Simulation summary

harmonic transition-state theory on optB88-vdW//rev-vdW-DF2 predicts that the reaction Ru(acac)(CO)2* → Ru(CO)2* + acac* on Al-terminated RuAl(100) (acac: acetylacetonate) (remark: the same calculation in rev-vdW-DF2 missed its lab check on barriers; an earlier saddle may be higher) has a base-10 logarithm of the forward reaction rate constant in s⁻¹ at 200 °C of 11.3, a base-10 logarithm of the forward reaction rate constant in s⁻¹ at 300 °C of 11.7, a base-10 logarithm of the forward reaction rate constant in s⁻¹ at 400 °C of 12.1 and a base-10 logarithm of the per-site reverse rate constant in s⁻¹ at 300 °C and unit coverages of 9.0.

harmonic transition-state theory on optB88-vdW//rev-vdW-DF2 gives SiHCl2* → SiHCl* + Cl* on Rh(111) (remark: the same calculation in rev-vdW-DF2 missed its lab check on barriers) a base-10 logarithm of the forward reaction rate constant in s⁻¹ at 200 °C of 11.6, a base-10 logarithm of the forward reaction rate constant in s⁻¹ at 300 °C of 11.7, a base-10 logarithm of the forward reaction rate constant in s⁻¹ at 400 °C of 11.8 and a base-10 logarithm of the per-site reverse rate constant in s⁻¹ at 300 °C and unit coverages of 6.8.

harmonic transition-state theory on optB88-vdW//rev-vdW-DF2 gives the reaction of adsorbed MoOCl4 with adsorbed H to give adsorbed MoOCl3 and HCl on the Si-terminated hexagonal MoSi2(10-11) surface (remark: the same calculation in rev-vdW-DF2 missed its lab check on barriers; only an estimate, as no saddle converged) a log10 of the forward rate constant in site⁻¹ s⁻¹ at 200 °C and unit coverages of -6.4, a log10 of the forward rate constant in site⁻¹ s⁻¹ at 300 °C and unit coverages of -2.9, a log10 of the forward rate constant in site⁻¹ s⁻¹ at 400 °C and unit coverages of -0.4 and a base-10 logarithm of the per-site reverse rate constant in s⁻¹ at 300 °C and unit coverages of 0.5.

harmonic transition-state theory on optB88-vdW//rev-vdW-DF2 gives SiHF2(a) → SiHF(a) + F(a) on the Si-terminated (110) face of Mo3Si (remark: the same calculation in rev-vdW-DF2 missed its lab check on barriers) a base-10 logarithm of the forward reaction rate constant in s⁻¹ at 200 °C of 7.3, a base-10 logarithm of the forward reaction rate constant in s⁻¹ at 300 °C of 8.2, a base-10 logarithm of the forward reaction rate constant in s⁻¹ at 400 °C of 8.8 and a base-10 logarithm of the per-site reverse rate constant in s⁻¹ at 300 °C and unit coverages of 10.1.

harmonic transition-state theory on optB88-vdW//rev-vdW-DF2 predicts that the Si3H8* + I* -> SiH3SiH2SiH2* + HI* step on the Si-terminated NbSi2(10-12) slab (remark: the same calculation in rev-vdW-DF2 missed its lab check on barriers; no saddle was found on the path) has a log10 of the forward rate constant in site⁻¹ s⁻¹ at 200 °C and unit coverages of 1.4, a log10 of the forward rate constant in site⁻¹ s⁻¹ at 300 °C and unit coverages of 3.8, a log10 of the forward rate constant in site⁻¹ s⁻¹ at 400 °C and unit coverages of 5.6 and a base-10 logarithm of the per-site reverse rate constant in s⁻¹ at 300 °C and unit coverages of 10.7.

harmonic transition-state theory on rev-vdW-DF2 gives the reaction Ru(EtCp)(dmpd)* + O* → Ru(EtCp)* + CH3C(CH2)CHC(CH2)(CH3)O* on Ru(10-15) (dmpd: 2,4-dimethylpentadienyl) (remark: this method missed its lab check on barriers; the saddle is only one stage's, and another may be higher; a lower path, on which other bonds change too, may exist; the barrier may be far too high, as the path may not begin at the reactant's lowest pose; DFT didn't follow the whole path) a log10 of the forward rate constant in site⁻¹ s⁻¹ at 200 °C and unit coverages of -23.1, a log10 of the forward rate constant in site⁻¹ s⁻¹ at 300 °C and unit coverages of -16.9, a log10 of the forward rate constant in site⁻¹ s⁻¹ at 400 °C and unit coverages of -12.5 and a base-10 logarithm of the per-site reverse rate constant in s⁻¹ at 300 °C and unit coverages of -21.6.

harmonic transition-state theory on rev-vdW-DF2 gives the splitting of SiF3CH3* into CH3* and SiF3* on the TaSi2(10-12) surface with silicon as the outermost layer (remark: this method missed its lab check on barriers) a base-10 logarithm of the forward reaction rate constant in s⁻¹ at 200 °C of -6.1, a base-10 logarithm of the forward reaction rate constant in s⁻¹ at 300 °C of -3.2, a base-10 logarithm of the forward reaction rate constant in s⁻¹ at 400 °C of -1.1, a base-10 logarithm of the per-site reverse rate constant in s⁻¹ at 300 °C and unit coverages of -4.5 and a log10 of the reactive sticking probability at 300 °C of -16.1.

harmonic transition-state theory on r2SCAN+rVV10//rev-vdW-DF2 predicts that CH2NH* → CHNH* + H* on the Al-terminated θ-CuAl2(001) surface (remark: the same calculation in rev-vdW-DF2 missed its lab check on barriers) has a base-10 logarithm of the forward reaction rate constant in s⁻¹ at 200 °C of -1.4, a base-10 logarithm of the forward reaction rate constant in s⁻¹ at 300 °C of 1.2, a base-10 logarithm of the forward reaction rate constant in s⁻¹ at 400 °C of 3.1, a base-10 logarithm of the per-site reverse rate constant in s⁻¹ at 300 °C and unit coverages of 8.6 and a log10 of the reactive sticking probability at 300 °C of 0.0.

harmonic transition-state theory on RPBE//rev-vdW-DF2 gives the reaction Si(CH3)(OC(CH3)(CHC(CH3)(O)))* → SiOC(CH3)(CHC(CH3)(O))* + CH3* on Cu(111) a base-10 logarithm of the forward reaction rate constant in s⁻¹ at 200 °C of 1.0, a base-10 logarithm of the forward reaction rate constant in s⁻¹ at 300 °C of 3.2, a base-10 logarithm of the forward reaction rate constant in s⁻¹ at 400 °C of 4.7 and a base-10 logarithm of the per-site reverse rate constant in s⁻¹ at 300 °C and unit coverages of 11.2.

harmonic transition-state theory on RPBE//rev-vdW-DF2 predicts that the reaction Mo(HN(CH3)2)(N(CH3)2)2(NH)* → Mo(N(CH3)2)2(NH)* + HN(CH3)2* on Mo/N-terminated β-Mo2N(001) (remark: the barrier may be too low, as DFT didn't follow the whole path) has a base-10 logarithm of the forward reaction rate constant in s⁻¹ at 200 °C of 9.5, a base-10 logarithm of the forward reaction rate constant in s⁻¹ at 300 °C of 10.4, a base-10 logarithm of the forward reaction rate constant in s⁻¹ at 400 °C of 11.0 and a base-10 logarithm of the per-site reverse rate constant in s⁻¹ at 300 °C and unit coverages of 7.3.

harmonic transition-state theory on optB88-vdW//rev-vdW-DF2 gives CHCHCHCHCHCH* → CHCHCHCHCHC* + H* on Co(0001) (remark: the same calculation in rev-vdW-DF2 missed its lab check on barriers) a base-10 logarithm of the forward reaction rate constant in s⁻¹ at 200 °C of 9.1, a base-10 logarithm of the forward reaction rate constant in s⁻¹ at 300 °C of 9.8, a base-10 logarithm of the forward reaction rate constant in s⁻¹ at 400 °C of 10.4 and a base-10 logarithm of the per-site reverse rate constant in s⁻¹ at 300 °C and unit coverages of 9.0.

harmonic transition-state theory on optB88-vdW//rev-vdW-DF2 gives HCOOH* → CHOH* + O* on Mo(111) (remark: the same calculation in rev-vdW-DF2 missed its lab check on barriers) a base-10 logarithm of the forward reaction rate constant in s⁻¹ at 200 °C of 5.8, a base-10 logarithm of the forward reaction rate constant in s⁻¹ at 300 °C of 7.0, a base-10 logarithm of the forward reaction rate constant in s⁻¹ at 400 °C of 7.9, a base-10 logarithm of the per-site reverse rate constant in s⁻¹ at 300 °C and unit coverages of 2.5 and a log10 of the reactive sticking probability at 300 °C of 0.0.